First-principles data

With HLE17, we obtain for rhombohedral strontium zinc oxide in No. 166 an effective mass of electrons of 0.62 m0.